DFT results

Sc₂IrO₆ (space group P4₂/mnm, No. 136), Yb replacing Sc, site fraction 1/8 by MS-PBEl => electronic DOS in a window of about ±0.4 eV centered on the Fermi energy 0.610 states/eV per atom
ordered Sc₃.₅Ga₁.₅N (space group Cmmm, No. 65), neutral Ga-site vacancy (next to 2 Ga and 10 Sc), supercell size: 24 atoms, reference: pure elements by r²SCAN+SOC (remark: doubtful: it includes the strain energy of another functional's geometry) => formation enthalpy 2.98 eV
SnPt₂STe₃Se₂ (space group Cm, No. 8) by rVV10 (remark: doubtful: it relaxed to a cell whose proportions differ from the given one's by over 8%) => formation energy per atom -0.28 eV per atom
melilite-type Sr₂MnGe₂O₇, neutral O-site vacancy (site 1 of 3), 48-atom supercell by DFT (PBEsol) => net spin magnetic moment per cell 20 Bohr magnetons, highest spin moment of any atom 4.051 Bohr magnetons
HfTa₅C₆ (space group P4/mmm, No. 123), neutral C-site vacancy (site 2 of 4), 48-atom supercell by DFT (PBEsol) => electronic DOS in a window of about ±0.4 eV centered on the Fermi energy 0.304 states/eV per atom
Ca2Ag2Te2ICl (space group C2/m) by r²SCAN-L (remark: doubtful: it includes the strain energy of another functional's geometry) => formation energy per atom -1.32 eV per atom
Zr2RuGa3 (space group P63/mmc) by hybrid DFT (HSE06) (remark: doubtful: it includes the strain energy of another functional's geometry) => formation energy per atom -0.70 eV per atom
full-Heusler TiMn₂Ge (space group Fm-3m, No. 225), (110) surface, 8.2 Å thick film by SevenNet-l3i5 (machine-learned potential) => surface energy per unit area 1.66 J m-2
Co₃Ga₂Al₂ (space group R-3m, No. 166) by DFT (PBEsol) => formation energy per atom -0.41 eV per atom
TiSi₂ (space group C2/c, No. 15), Mo replacing Si (12-fold site), site fraction 1/20 by MACE-MPA-0 (machine-learned potential) => energy of substitution 1.16 eV
HfZrMo, (100) thin film, about 8 Å thick, with scandium in place of the outermost zirconium by hybrid DFT (HSE06) => electronic DOS in a window of about ±0.2 eV centered on the Fermi energy 0.846 states/eV per atom
VRuRhZn (space group F-43m, No. 216), Ti replacing vanadium, site fraction 1/8 by optB86b-vdW (remark: doubtful: it includes the strain energy of another functional's geometry) => energy of substitution -1.05 eV
SrCu₂SiS₄ (space group I-42m, No. 121), (100) surface, 15.3 Å thick film by DFT-LDA => electron affinity χ 3.32 eV
Zr5Te6 (space group P-3m1), Na substituting for Zr (site 1 of 4), 1 in 15 by hybrid DFT (HSE06) => energy of substitution 1.46 eV
ZrTi₂NiSi₄ (space group Pm, No. 6), vanadium replacing Zr, site fraction 1/4 by DFT (r2SCAN) => energy of substitution 1.22 eV
YNiIn (space group P-62m) by DFT (r2SCAN) => cell parameter a 7.393 Å, length of lattice vector c 3.806 Å, D_calc 7.256 g/cc, mean nearest-neighbor separation 2.787 Å, minimum atomic pair distance r_min 2.665 Å; vs lab value: a = 7.486, c = 3.784 Å (Fe2P type)
SrCuCrS₃ (space group P2₁/m, No. 11), neutral Cu self-interstitial, 24-atom supercell by LC-ωPBE (remark: doubtful) => calculated largest energy gap near the Fermi level 3.685 eV
ordered W₀.₂₅Mo₀.₇₅Se₁.₅Te₀.₅ (space group Cm, No. 8), Bi replacing Se (site 1 of 3), site fraction 1/12 by optB88-vdW (remark: doubtful: it includes the strain energy of another functional's geometry) => energy of substitution 2.03 eV
Ti₃C (space group Immm, No. 71), (100) surface, 9.1 Å thick film by DFT (PBEsol) => surface energy per unit area 2.75 J m-2
FePd₈ (space group I4/mmm, No. 139), (100) surface, 8.2 Å thick film by hybrid DFT (HSE06) => electronic DOS in a window of about ±0.2 eV centered on the Fermi energy 0.389 states/eV per atom, electron spin polarization in an energy window around EF -43.64 %, highest spin moment of any atom 3.876 Bohr magnetons
Ca₂Pd₃Ag (space group R-3m, No. 166), neutral Pd-site vacancy, 24-atom supercell by vdW-DF2 => electronic DOS in a window of about ±0.4 eV centered on the Fermi energy 0.403 states/eV per atom
TiGeTe₄ (space group Cmc2₁, No. 36), 2D form, 1-layer slab by rVV10 => hole conductivity effective mass (directional harmonic mean) 0.176 m0
Ti2RhCo5 (space group I4/mmm), neutral Rh vacancy, 32-atom cell, from the pure elements by DFT (PBEsol) (remark: doubtful: the cells may be in different spin or electronic states, so their differences needn't come from the stated change) => formation enthalpy 2.46 eV
ilmenite-type CuVO3 (space group R-3), Zr substituting for Cu, 1 in 8 by hybrid DFT (HSE06) => calculated largest energy gap near the Fermi level 0.940 eV, calculated E_gap (HOMO-LUMO) 0.940 eV, net spin magnetic moment per cell 3 Bohr magnetons, highest spin moment of any atom 1.004 Bohr magnetons
Cs₇Fe₄F₁₅ (space group P2₁/c, No. 14) by DFT (PBEsol) => formation energy per atom -2.39 eV per atom
TlO₃Cl (space group R3m, No. 160), (11-20) surface, 11.9 Å thick film by HSEsol => electron affinity χ 2.16 eV
ordered InP₀.₅As₀.₅ (space group Pmn2₁, No. 31), (100) surface, 4.2 Å thick film by DFT-LDA (remark: doubtful: it includes the strain energy of another functional's geometry) => surface energy per unit area 0.60 J m-2
NbRh (space group P4/mmm, No. 123) by HSE03 => electronic DOS in a window of about ±0.4 eV centered on the Fermi energy 0.759 states/eV per atom
SrCaRuH₆ (space group F-43m, No. 216) by DFT (PBEsol) => conduction-band effective mass 0.67 m0
Hf₂ZrNbN₄ (space group P-6m2, No. 187), W replacing Zr, site fraction 1/4 by r²SCAN+SOC => electronic DOS in a window of about ±0.4 eV centered on the Fermi energy 0.340 states/eV per atom
Y₅RuAg₄, (101) thin film, film thickness ~10 Å, plane indexed on the ordered lattice, Au replacing the outermost Ag atoms by MGGAC => electronic DOS in a window of about ±0.2 eV centered on the Fermi energy 0.776 states/eV per atom
V4AuAlC2 (space group P-6m2) by DFT (r2SCAN) => formation energy per atom -0.55 eV per atom